Computed values

| Compound | Space group | System | Functional | Remark | Result |
|---|---|---|---|---|---|
| Ca4Sc4Ga2O13 | I-42m | - | DFT-r2SCAN | - | direction-averaged optical dielectric constant 2.963; long-wavelength index of refraction (isotropic average) 1.721; birefringence n∥ − n⊥ relative to the optic axis -0.003 |
| SrBrI | P4/nmm | - | DFT-r2SCAN | - | direction-averaged optical dielectric constant 3.751; long-wavelength index of refraction (isotropic average) 1.937; birefringence n∥ − n⊥ relative to the optic axis 0.007 |
| Ga2Sc3N5 | R3m | in the Ga2Al3N5 lattice | r2SCAN+D3(BJ)-ATM | - | direction-averaged optical dielectric constant 6.111; long-wavelength index of refraction (isotropic average) 2.472; birefringence n∥ − n⊥ relative to the optic axis -0.047 |
| SrSn2Se3 | Immm | - | DFT-r2SCAN | doubtful | direction-averaged optical dielectric constant 15.02; long-wavelength index of refraction (isotropic average) 3.875 |
| CsTlHgS2 | P2/c | - | DFT-r2SCAN | - | direction-averaged optical dielectric constant 4.603; long-wavelength index of refraction (isotropic average) 2.145 |
| MgBi2HfO6 | R3 | - | DFT (LDA) | - | direction-averaged optical dielectric constant 5.598; long-wavelength index of refraction (isotropic average) 2.366; birefringence n∥ − n⊥ relative to the optic axis -0.072 |
| In2GaAl3Sb6 | P31m | - | DFT-r2SCAN | doubtful | direction-averaged optical dielectric constant 11.79; long-wavelength index of refraction (isotropic average) 3.433 |
| CsTaOBr2Cl2 | C2 | - | DFT-r2SCAN | - | direction-averaged optical dielectric constant 3.491; long-wavelength index of refraction (isotropic average) 1.868 |
| RbKAu2C4 | I4/mmm | - | PBEsol+D3(BJ) | - | direction-averaged optical dielectric constant 3.982; long-wavelength index of refraction (isotropic average) 1.996; birefringence n∥ − n⊥ relative to the optic axis 0.876 |
| Rb3LuBrCl5 | P1 | - | DFT-r2SCAN | - | direction-averaged optical dielectric constant 2.436; long-wavelength index of refraction (isotropic average) 1.561 |
| Al3GaS2Se4 | Cm | - | r2SCAN+D4 | - | direction-averaged optical dielectric constant 4.514; long-wavelength index of refraction (isotropic average) 2.125 |
| BeCd2S3 | P-3m1 | - | LDA+U | doubtful | direction-averaged optical dielectric constant 10.07; long-wavelength index of refraction (isotropic average) 3.174 |